Relaxed structures from a DFT study of these cases:
- the reaction Al* + NH3(g) → Al(NH3)* at a top Al atom (originally bonded to 6 F) on α-AlF3(01-12) at its sixfold site
- the reaction Al(NH3)* + 3 F* → Al vacancy + AlF3(NH3)(g) at a top Al atom (originally bonded to 6 F) on α-AlF3(01-12) at its sixfold site
- the reaction Al* + 3 F* → Al vacancy + AlF3(g) at a top Al atom (originally bonded to 6 F) on α-AlF3(01-12) at its sixfold site
- the reaction Al* + 3 F* + NH3(g) → Al vacancy + AlF3(NH3)(g) at a top Al atom (originally bonded to 6 F) on α-AlF3(01-12) at its sixfold site
- the vacancy left by removing a top Al atom (originally bonded to 6 F) and 3 F on α-AlF3(01-12) at its sixfold site
- the etch reaction AlF3(s) + NH3(g) → AlF3(NH3)(g) of bulk AlF3 (R-3c)
- a top Al atom (originally bonded to 6 F) carrying 1 NH3 on α-AlF3(01-12) at its sixfold site

They can include metastable forms and reference structures, such as a clean host or a free molecule. Learned potentials proposed many of the starting structures, and made any amorphous part.

A slab (Al48F144H3N), relaxed in r2SCAN+rVV10 with the first 56 atoms held:
196
Lattice="13.872 0 0 0.5614 13.8607 0 0 0 30" pbc="T T F"
F 6.68 0.451 6
F 13.616 0.451 6.001
F 3.353 3.916 6
F 10.285 3.914 6.001
F 6.958 7.379 6.001
F 13.898 7.383 6
F 3.633 10.847 6
F 10.57 10.849 6
F 1.965 0.369 7.363
F 8.901 0.369 7.363
F 3.991 1.794 7.396
F 10.927 1.794 7.397
F 5.574 3.834 7.363
F 12.509 3.834 7.362
F 0.663 5.26 7.395
F 7.6 5.259 7.396
F 2.246 7.3 7.363
F 9.181 7.299 7.362
F 4.272 8.725 7.396
F 11.207 8.725 7.395
F 5.854 10.765 7.363
F 12.791 10.765 7.363
F 0.944 12.19 7.396
F 7.88 12.19 7.396
Al 0.153 0.141 7.579
Al 7.089 0.141 7.579
Al 3.762 3.606 7.579
Al 10.697 3.606 7.58
Al 0.434 7.072 7.579
Al 7.37 7.071 7.579
Al 4.042 10.536 7.579
Al 10.978 10.537 7.579
Al 3.605 0.18 7.966
Al 10.541 0.18 7.967
Al 0.277 3.646 7.966
Al 7.214 3.645 7.967
Al 3.886 7.111 7.966
Al 10.822 7.111 7.965
Al 0.559 10.576 7.966
Al 7.494 10.576 7.966
F 6.93 1.913 8.076
F 13.866 1.913 8.076
F 2.002 3.298 8.083
F 8.938 3.297 8.086
F 3.603 5.378 8.076
F 10.539 5.378 8.075
F 5.611 6.763 8.085
F 12.546 6.763 8.082
F 7.211 8.843 8.075
F 14.147 8.843 8.077
F 2.283 10.227 8.084
F 9.219 10.228 8.083
F 3.883 12.308 8.076
F 10.819 12.308 8.077
F 5.891 13.693 8.084
F 12.827 13.693 8.084
F 4.143 3.338 9.418
F 0.813 6.806 9.422
F 7.745 6.81 9.425
F 4.422 10.271 9.423
F 11.356 10.263 9.418
F 1.097 13.726 9.419
F 8.03 13.73 9.419
F 11.051 3.36 9.471
F 3.293 0.604 9.616
F 10.22 0.603 9.611
F 6.924 4.076 9.617
F 13.847 4.069 9.614
F 3.573 7.539 9.614
F 10.512 7.517 9.619
F 7.177 11.003 9.613
F 14.114 11.002 9.614
F 5.462 0.601 10.882
F 12.393 0.578 10.877
F 0.685 2.005 10.865
F 7.609 2.015 10.873
F 2.138 4.065 10.864
F 4.277 5.487 10.877
F 11.212 5.473 10.949
F 5.734 7.537 10.88
F 12.674 7.527 10.872
F 0.946 8.948 10.879
F 7.878 8.952 10.879
F 2.41 10.997 10.873
F 9.342 10.996 10.877
F 4.558 12.414 10.881
F 11.49 12.402 10.856
F 9.076 4.062 10.962
Al 0.278 0.276 11.129
Al 7.214 0.28 11.129
Al 3.883 3.745 11.133
Al 0.549 7.202 11.14
Al 7.487 7.21 11.143
Al 4.16 10.674 11.137
Al 11.096 10.667 11.13
Al 10.83 3.732 11.248
Al 3.746 0.284 11.348
Al 10.677 0.266 11.33
Al 4.022 7.213 11.35
Al 0.697 10.674 11.345
Al 7.628 10.677 11.346
Al 0.427 3.738 11.351
Al 7.354 3.75 11.355
Al 10.96 7.205 11.36
F 3.495 2.044 11.614
F 10.435 2.004 11.634
F 5.596 3.418 11.589
F 12.566 3.384 11.606
F 7.091 5.516 11.615
F 14.046 5.504 11.616
F 2.27 6.891 11.611
F 9.2 6.899 11.617
F 3.771 8.979 11.614
F 10.707 8.979 11.604
F 5.875 10.358 11.615
F 12.814 10.356 11.613
F 7.38 12.442 11.612
F 14.325 12.438 11.615
F 2.555 13.813 11.617
F 9.487 13.801 11.609
F 13.825 0.744 12.865
F 6.939 0.752 12.874
F 3.59 4.211 12.871
F 7.172 7.685 12.879
F 14.119 7.683 12.873
F 3.852 11.144 12.877
F 10.786 11.153 12.87
F 10.6 4.116 12.994
F 4.155 0.009 13.065
F 0.865 3.449 13.051
F 7.677 3.469 13.07
F 4.406 6.946 13.071
F 11.364 6.986 13.068
F 1.1 10.409 13.065
F 8.01 10.396 13.068
F 11.592 13.766 13.059
F 11.185 2.025 14.315
F 12.73 4.1 14.332
F 8.149 12.538 14.348
F 2.141 0.657 14.377
F 4.29 2.144 14.413
F 5.72 4.117 14.446
F 0.964 5.622 14.382
F 7.861 5.627 14.439
F 2.395 7.59 14.429
F 9.325 7.61 14.403
F 4.536 9.085 14.404
F 11.509 9.085 14.403
F 12.951 11.061 14.372
F 1.252 12.551 14.399
Al 0.409 0.429 14.496
Al 7.288 0.405 14.521
Al 3.983 3.888 14.523
Al 0.652 7.348 14.522
Al 7.593 7.362 14.527
Al 4.255 10.816 14.525
Al 11.215 10.8 14.504
F 6.002 11.034 14.455
F 9.056 0.58 14.645
Al 10.867 0.365 14.837
Al 11 3.828 14.788
Al 3.886 0.406 14.899
Al 0.551 3.877 14.893
Al 7.496 3.867 14.907
Al 4.157 7.335 14.912
Al 11.095 7.321 14.908
Al 0.836 10.801 14.893
Al 7.777 10.798 14.898
F 9.232 3.505 15.011
F 5.677 0.059 15.105
F 12.652 0.06 15.093
F 0.257 2.048 15.139
F 7.149 2.039 15.127
F 2.365 3.543 15.08
F 3.844 5.539 15.128
F 10.759 5.582 15.072
F 5.959 7.049 15.097
F 12.908 7.029 15.11
F 0.521 9.011 15.121
F 2.63 10.498 15.115
F 9.584 10.506 15.077
F 4.122 12.467 15.118
F 7.462 9.013 15.152
F 11.112 12.446 15.192
F 11.344 3.412 16.406
F 3.582 0.809 16.484
F 7.205 4.23 16.507
F 0.346 4.304 16.483
F 3.878 7.765 16.495
F 10.807 7.812 16.474
F 0.496 11.257 16.463
F 7.555 11.287 16.477
N 10.751 0.836 16.741
H 10.985 1.851 16.818
H 9.847 0.707 17.186
H 11.424 0.33 17.312
